* trigonal RhAgPtAl$_{5}$ in P3m1: MACE-MPA-0 (machine-learned potential) (remark: without LO-TO splitting) highest-frequency Γ mode without LO–TO splitting 303 cm-1
* trigonal RuCu$_{2}$Al$_{3}$ in P-3m1: SevenNet-l3i5 (machine-learned potential) (remark: without LO-TO splitting) highest-frequency Γ mode without LO–TO splitting 297 cm-1
* tetragonal GeSb$_{2}$S$_{4}$ in I-4m2: optB88-vdW (remark: without LO-TO splitting) highest-frequency Γ mode without LO–TO splitting 210 cm-1
* ZrAuAl in Imma: PET-MAD-S 1.6 (machine-learned potential) (remark: without LO-TO splitting) highest-frequency Γ mode without LO–TO splitting 403 cm-1
* tetragonal Ca$_{3}$SnO$_{5}$ in I4/mcm: rigid-ion Morse (force field) (remark: without LO-TO splitting) highest-frequency Γ mode without LO–TO splitting 830 cm-1
* B$_{2}$NSb, two-dimensional crystal: SevenNet-0 (machine-learned potential) (remark: doubtful: it relaxed to a cell whose proportions differ from the given one's by over 8%; without LO-TO splitting) highest-frequency Γ mode without LO–TO splitting 1143 cm-1
* ZrMoCN in P3m1: PET-OMat-S (machine-learned potential) (remark: without LO-TO splitting) highest-frequency Γ mode without LO–TO splitting 708 cm-1
* hexagonal MgPtO$_{3}$ in P6$_{3}$22: r²SCAN+D3(BJ) (remark: without LO-TO splitting) highest-frequency Γ mode without LO–TO splitting 625 cm-1
* orthorhombic Hf$_{2}$ZrN in Cmmm: HSE12s (remark: without LO-TO splitting) highest-frequency Γ mode without LO–TO splitting 637 cm-1
* BeNi2Si in P4/mmm: vdW-DF2 (remark: without LO-TO splitting) highest-frequency Γ mode without LO–TO splitting 377 cm-1
* trigonal Sn$_{4}$TeS$_{7}$ in P3m1: DFT-LDA (remark: without LO-TO splitting) highest-frequency Γ mode without LO–TO splitting 321 cm-1
* tetragonal NbMo$_{5}$Ir$_{2}$ in P-4m2: SevenNet-l3i5 (machine-learned potential) (remark: without LO-TO splitting) highest-frequency Γ mode without LO–TO splitting 245 cm-1
* tetragonal SmIn₂O₄Cl in #123: SevenNet-l3i5 (machine-learned potential) (remark: without LO-TO splitting) highest-frequency Γ mode without LO–TO splitting 537 cm-1
* orthorhombic Ca$_{3}$MgZn$_{3}$ in Imm2: PET-OMAD-S (machine-learned potential) (remark: without LO-TO splitting) highest-frequency Γ mode without LO–TO splitting 244 cm-1
* Ba3Sn2Ge2 in Immm: PET-OMat-S (machine-learned potential) (remark: without LO-TO splitting) highest-frequency Γ mode without LO–TO splitting 167 cm-1
* AuBe5-type UNi$_{5}$, (111)-plane biaxial strain: +1.5%: r2SCAN meta-GGA (remark: without LO-TO splitting) highest-frequency Γ mode without LO–TO splitting 397 cm-1